First-principles data

## ordered Hf₀.₅Zr₀.₅SiO₄ (Immm, orthorhombic)
LAK results
formation energy: -3.15 eV atom⁻¹

## Ta₂MoGa (Fm3̄m, cubic)
LDA results
formation energy: 0.00 eV atom⁻¹

## ordered PbZr₀.₅Ti₀.₅O₃ (P4mm, tetragonal)
LDA results
remark: doubtful: it includes the strain energy of another functional's geometry
formation energy: -2.68 eV atom⁻¹

## Pb₂ZrSnO₆ (I4mm, tetragonal)
LDA results
formation energy: -2.23 eV atom⁻¹

## ZrNbN₂ (Imma, orthorhombic)
MACE-MPA-0 (machine-learned potential) results
formation energy: -1.34 eV atom⁻¹

## Nb₆WC₂P₅ (P3m1, trigonal)
revTPSS results
remark: doubtful: it includes the strain energy of another functional's geometry
formation energy: -0.72 eV atom⁻¹

## TaCrN₂ (Imm2, orthorhombic)
WC results
remark: doubtful: it includes the strain energy of another functional's geometry
formation energy: -1.22 eV atom⁻¹

## Hf₂N₂O (P2₁/m, monoclinic)
r²SCAN results
formation energy: -2.48 eV atom⁻¹

## Hg₄SiS₆ (Cc, monoclinic)
AM05 results
formation energy: -0.40 eV atom⁻¹

## Y₄AgHg₂In (R3̄m, rhombohedral)
MACE-MPA-0 (machine-learned potential) results
formation energy: -0.47 eV atom⁻¹

## CoTi₂O₄ (Fd3̄m, cubic)
PBE+U results
formation energy: -2.75 eV atom⁻¹

## ordered PbS₀.₅Se₀.₅ (P4/mmm, tetragonal)
r²SCAN results
formation energy: -0.68 eV atom⁻¹

## BeCd2SSe2 (Imm2)
GGA-PBE results
formation energy: -0.64 eV atom⁻¹

## ordered TiS₀.₅Se₀.₇₅Te₀.₇₅ (P3m1, trigonal)
r2SCAN+rVV10 results
formation energy: -1.07 eV atom⁻¹

## Sc₄InGaN₆ (Pm, monoclinic)
GGA-PBEsol results
formation energy: -1.33 eV atom⁻¹

## CuIn₂Sn₂ (I4/mmm, tetragonal)
rSCAN results
remark: doubtful: it includes the strain energy of another functional's geometry
formation energy: 0.14 eV atom⁻¹

## NbMnN (I4̄m2, tetragonal)
GGA-PBE results
formation energy: -0.52 eV atom⁻¹

## YGa₄AlN₆ (P3m1, trigonal)
LDA results
remark: doubtful: it includes the strain energy of another functional's geometry
formation energy: -1.02 eV atom⁻¹

## ordered LuRuGe₀.₅Si₀.₅ (Pmn2₁, orthorhombic)
RPBE results
remark: doubtful: it includes the strain energy of another functional's geometry
formation energy: -0.79 eV atom⁻¹

## TiSeTe (Pm, monoclinic)
optB88-vdW results
formation energy: -0.99 eV atom⁻¹

## AlNO₄ (P3₁21, trigonal)
r²SCAN results
remark: doubtful: it includes the strain energy of another functional's geometry
formation energy: -1.05 eV atom⁻¹

## SnBiSbS4 (R3m)
LDA results
formation energy: -0.39 eV atom⁻¹

## ScB₅N₆ (P3m1, trigonal)
PBE+D3(BJ) results
formation energy: -0.75 eV atom⁻¹

## BaCr₂Ta₂O₉ (Cmc2₁, orthorhombic)
PBE+U results
formation energy: -2.92 eV atom⁻¹